[r2SCAN] Mg6SnSSe6 [#160]: theoretical smallest direct gap = 2.196 eV